Simulation summary

crystal; space group; system; functional; work function φ [eV]
Ni2Sc2Zn(211); P4/mbm, no. 127; without spin polarization; r²SCAN; 3.71
Pd2Te; Pnma; (210) surface; r²SCAN; 4.72
Zr5Sn3B; P63/mcm; (10-10) surface; r²SCAN; 4.33
Ce2Sb; I4/mmm; (211) surface; r²SCAN; 2.91
Pd3Te2(110); Cmcm, no. 63; -; r2SCAN+rVV10; 4.85
FeIr3(110); Pm-3m, no. 221; -; r²SCAN; 4.84
YRu3B2; P6/mmm; (20-21) surface; r²SCAN; 3.92
ScHfSn; P63/mmc; (11-20) surface; r²SCAN; 3.88
PtTe5(100); P2/m, no. 10; -; r²SCAN; 4.96
CrSe5Sr3(11-20); P6_3/mcm, no. 193; -; r²SCAN; 2.96
Bi3Ca9N2(0001); P-3m1, no. 164; -; r²SCAN; 3.39
BiSc3Te2(01-15); R-3m, no. 166; -; r²SCAN; 2.94